PET-OMat-S (machine-learned potential) predicts that SnGe5SeTe5 [Cm, monoclinic] (under uniaxial strain of +3% in the [001] direction) (remark: doubtful: the cells may differ in a second way, such as a distortion that only some of them made, so their differences needn't come from the stated change) has an atomic volume of 28 Å^3/atom.
rev-vdW-DF2 gives HfZrCu2Ga2 [P-6m2] (P-6m2 order with 25% unlike pairs) a near-Fermi-level density of states (DOS, window half-width ≈ 0.4 eV) of 0.526 states/eV per atom.
HSE06 predicts that ZnVPO6 [Cm, monoclinic] has a theoretical smallest valence-to-conduction band gap at the same k-point of 4.090 eV.
PBEsol predicts that Sn2GeSe3 [C2/m, monoclinic] (atomic ordering with C2/m symmetry) has an atomic volume of 25 Å^3/atom.
r2SCAN+rVV10 predicts that manganous chloride [P21, monoclinic] (constrained to the CrCl2 lattice) has a maximum site-projected spin moment of 4.532 μB.
MACE-MPA-0 (machine-learned potential) predicts that NbHf2SiC4 [P3m1, trigonal] has an atomic volume of 14 Å^3/atom.
vdW-DF2 predicts that otavite (cadmium(II) carbonate) has an electron effective mass of 0.52 m0.
BEEF-vdW predicts that Heusler TiCu2Al has a near-Fermi-level density of states (DOS, window half-width ≈ 0.4 eV) of 0.489 states/eV per atom.
r2SCAN predicts that Ta3AgAu [Cm, monoclinic] has a near-Fermi-level density of states (DOS, window half-width ≈ 0.4 eV) of 0.557 states/eV per atom and an energy relative to the I4mm ordering of -1.309 meV/atom.
rev-vdW-DF2 gives ordered Hf0.2Zr0.8SeTe [P3m1, trigonal] (under uniaxial strain of +3% in the [1-100] direction) a theoretical band gap Eg of 0.0 eV.
SCAN gives bismuth orthogermanate [I4/mmm, tetragonal] a theoretical smallest valence-to-conduction band gap at the same k-point of 2.524 eV. In experiments on Bi4Ge3O12 (eulytite, I-43d), the band gap is 4.1 eV (298 K, approximate value).
r2SCAN predicts that La6C2InSb [Fm-3m, cubic] has a ρ_calc of 6.386 g/cm³, an average nearest-neighbour interatomic distance of 2.826 Å, a cell parameter a of 10.44 Å and a mean In-site bond distance (CN = 12) of 3.691 Å.